First-principles data

HSE run on Si-I, pair made of an interstitial C atom and a substitutional C atom, charge 0, spin 1, about D2d symmetry, nucleus: Si with 1 C at 1.90 Å and 3 Si at 2.35 to 2.43 Å, 1.9 Å from the atom with the most spin, mean of 4 alike finished: Voronoi spin population of the atom = 0.051 electrons, l = 0 projected spin population in the atom's PAW sphere = 0.009 electrons, PAW-sphere p spin population of the atom = 0.006 electrons, d-orbital spin population in the atom's PAW sphere = 0.013 electrons